compound, space group, case, method, density of states N(E) averaged over approximately EF ± 0.4 eV [states/eV per atom]
Ba2Ti5O9 (barium titanium oxide), P4/mmm, "neutral vacancy on the O sublattice (site 1 of 4), 32-atom supercell", PBEsol, 0.445
ZrTi2N3 (zirconium titanium nitride), P-3m1, "C incorporated on the N sublattice (site 4 of 4), sublattice concentration 1/24", HSE06, 0.299